{"compound": "decomposition of adsorbed CHCO to adsorbed CH and adsorbed CO on the Rh(100) surface", "method": "harmonic transition-state theory on r2SCAN+rVV10//rev-vdW-DF2", "remark": "the same calculation in rev-vdW-DF2 missed its lab check on barriers", "log₁₀ of the forward rate constant kf (s⁻¹) at 200 °C": 10.3, "log₁₀ of the forward rate constant kf (s⁻¹) at 300 °C": 10.7, "log₁₀ of the forward rate constant kf (s⁻¹) at 400 °C": 11.1, "log10(k_rev/s⁻¹) at 300 °C, per site at unit coverages": -1.6}
{"compound": "Ir(cyclo[CCH2CH2CHCHCH2CH2CH])(EtCp)(a) → Ir(EtCp)(a) + cyclo[CCH2CH2CHCHCH2CH2CH](a) on the Ir(211) facet", "method": "harmonic transition-state theory on RPBE//rev-vdW-DF2", "remark": "an adsorbate's ring lies on the surface, and has nearly left its metal; the saddle has no imaginary mode on a rigid slab", "log₁₀ of the forward rate constant kf (s⁻¹) at 200 °C": 10.6, "log₁₀ of the forward rate constant kf (s⁻¹) at 300 °C": 11.0, "log₁₀ of the forward rate constant kf (s⁻¹) at 400 °C": 11.3, "log10(k_rev/s⁻¹) at 300 °C, per site at unit coverages": 3.5}